GLLB-SC predicts that HfSnS2Se2 (P3m1) (biaxially strained by -4.5% in the (0001) plane, cell otherwise fixed) has a hole effective mass (harmonic mean over directions) of 0.394 mₑ.
DFT (PBE) predicts that TiTaNbC3 (P-3m1) (ordered P-3m1 structure with 0% unlike-atom pairs) (remark: doubtful: it includes the strain energy of another functional's geometry) has an energy per atom referenced to the P3m1 atomic arrangement of 10.80 meV atom⁻¹.
DFT (PBEsol) gives PtNiGeSi (Pmn21) ((100) plane strained biaxially by +0.75%) a cell length a of 3.497 Å, a cell parameter along the b axis of 5.489 Å, a c of 5.920 Å, a mass density of 10.36 g/cm³, a mean NN distance of 2.372 Å and a distance from nickel to the closest atom in its first coordination shell of 2.410 Å.
DFT-LDA gives a sheet of Sb2SeTe2 (+3.6% biaxial strain in its plane) an elastic strain energy of 20.13 meV atom⁻¹ and a mean in-plane stress (σxx + σyy)/2 (negative in compression) of 2.793 N/m.